Calculated properties

[transition-state theory with Eckart tunneling on PW6B95-D3(BJ)//ωB97X-D3(BJ)] gas-phase reaction Ni(CH₂CHCH₂)₂ + N₂H₄ → Ni(CH₂CHCH₂)(NH₂NH) + CH₃CHCH₂ (remark: the same calculation in ωB97M-V missed its lab check on rates): log10 of the high-pressure-limit rate constant (cm³ molecule⁻¹ s⁻¹) at 100 °C = -23.8, log10 of the high-pressure-limit rate constant (cm³ molecule⁻¹ s⁻¹) at 200 °C = -21.8, log10 of the high-pressure-limit rate constant (cm³ molecule⁻¹ s⁻¹) at 300 °C = -20.5, log10 of the high-pressure-limit rate constant (cm³ molecule⁻¹ s⁻¹) at 400 °C = -19.5